Simulation summary

With r²SCAN+rVV10, we obtain for a surface In atom (bonded to 4 O, and to 2 F of the adsorbate; 1.3 Å below the adsorbate-free surface's top heavy atom) beside intact adsorbed WF6 on amorphous InGaZnO4 with 6.9 OH per nm² (coverage 0.86 per nm²) (remark: one small patch, and a learned potential made the glass; the surface is metastable, as it has a lower form; a bond of the surface opens) a shortest bond length In-O of 2.03 Å, a longest bond length In-O of 2.23 Å, a shortest bond length In-F (to the adsorbate) of 2.20 Å and a longest bond length In-F (to the adsorbate) of 2.28 Å.
Calculations on the intrinsic stacking fault on (111) in AlSb (F-43m) (with 2×10²⁰ free electrons per cm³) with HSE06 on r²SCAN geometries (remark: not checked against measurements) yield a fault energy of 25.6 mJ/m².